Cu(OH)F (Pna21) / PBE0 / calculated smallest valence-to-conduction band separation at the same k-point: 4.93 eV / density: 4.68 g/cm^3
Li2O2 (P-6m2) / r2SCAN / magnetic moment: 0.00 μB/atom
Sr3N2(CN2)2 (P-1) / r²SCANh / heat of formation: -0.84 eV per atom
Ca2SnP2Cl2 (R-3m) / PBE / density: 2.95 g/cm^3 / energy above the lowest-energy combination of other phases: 103 meV atom⁻¹ / cohesive energy: 3.70 eV per atom